monoclinic K2O3Zn2 in P21/c was studied in r2SCAN shifted to the HSE06 gap, where its n (λ = 589 nm, E at 48° to c) equals 1.85, its refractive index for 589 nm light polarised parallel to the b-axis equals 1.88 and its 589 nm refractive index along an indicatrix axis inclined at 24° to a equals 1.88.

Within r2SCAN+rVV10, C2H12FeN10O6 in P-1 is found to have a log-log slope of magnetic moment versus volume of -0.28 and a bulk modulus B of 17.6 GPa.

monoclinic Ag5Br5F2 in C2/m was studied in r2SCAN, where its average volume of silver atoms by Bader partitioning equals 19.0 Å³, its average volume of bromine atoms by Bader partitioning equals 30.2 Å³ and its average volume of fluorine atoms by Bader partitioning equals 14.3 Å³.

orthorhombic Ag3Y in Pmmn was studied in r2SCAN, where its colour parameter L* equals 81, its CIE 1976 a* coordinate equals -1, its colour coordinate b* equals 10 and its C* equals 10.

Within r2SCAN, orthorhombic AgNiSc3 in Fmmm is found to have a first-neighbor distance r(Ag–Ag) of 2.60 angstrom and a minimum scandium–nickel bond distance d_min of 2.64 angstrom.

hexagonal CrNb4S8 in P63/mmc was studied in r2SCAN, where its net spin moment equals 0.00 μ_B/atom.

K2VF6 in C2/m was studied in r2SCAN+U, where its magnitude of the V quadrupole coupling constant equals 14.7 MHz and its frequency of the uppermost V NQR line equals 3.14 MHz.

FrNa2F3 in I4/mmm was studied in r2SCAN, where its valence-band separation E_v1 − E_v2 equals 0.00 eV.

Within r2SCAN+rVV10, orthorhombic AgCO5Rb5 in Pmm2 is found to have an electron mass parallel to the b-axis of 0.90 m_e, an electron effective mass along a of 1.1 m_e and an effective electron mass in the c direction of 2.9 m_e.

monoclinic C10H14S2 in C2/c was studied in r2SCAN+rVV10, where its m_e* equals 1.10 m_e.

trigonal BiBr6NaPb in P-31c was studied in r2SCAN+rVV10, where its EFG V_zz (Na) equals 0.075 ×10²¹ V/m², its (V_xx − V_yy)/V_zz at the Na site equals 0.00, its magnitude of the Na quadrupole coupling constant equals 0.188 MHz, its frequency of the uppermost Na NQR line equals 0.094 MHz, its EFG V_zz (Pb) equals 4.23 ×10²¹ V/m² and its (V_xx − V_yy)/V_zz at the Pb site equals 0.00.

Y4ZrAl5 in P4/mmm was studied in r2SCAN, where its ε″ (interband, 3 eV) equals 16 and its ε″ (interband, 5 eV) equals 4.4.

Within r2SCAN, orthorhombic Ga3ZnZr2 in Fmmm is found to have an ε″ (interband, 0.5 eV) of 35, an ε″ (interband, 0.75 eV) of 27, an ε″ (interband, 1 eV) of 24, an ε″ (interband, 1.25 eV) of 22, an ε″ (interband, 1.5 eV) of 21 and an ε″ (interband, 2 eV) of 18.

Within r2SCAN+SOC, FeCoB in Pmma is found to have an anisotropy constant K of 0.17 MJ/m³, an E_MCA of 0.015 meV per magnetic atom, a magnetocrystalline anisotropy field μ₀H_A of 0.25 T, a dimensionless magnetic hardness (κ) of 0.27, an upper limit of the energy product of 292 kJ/m³ and a spin-only saturation magnetization μ₀M_s of 1.71 T.

La3Zr2TaN6 in C2/m was studied in r2SCAN, where its width of the photon-energy range with hyperbolic dispersion equals 0.00 eV and its mean imaginary dielectric constant ε₂ due to interband transitions at wavelengths of 800 to 2500 nm equals 23.

Within r2SCAN+rVV10, monoclinic MnNbS4 in C2/m is found to have a bulk modulus B_0 of 37 GPa.